Simulation summary

Formula, System, Method, Energy of the transition state relative to the gas-phase reactant [eV], "Energy of the transition state less that on the clean surface, both relative to the gas [eV]"
reaction Mo((CH3)3CN)2(N(CH3)2)2* → Mo(CH3C(CH2)(CH3)N)((CH3)3CN)(N(CH3)2)2* + H* on Mo(110) precovered with 1.7 N(CH3)2 per nm², 1.75 nm² cell, RPBE//rev-vdW-DF2, 1.13, 0.62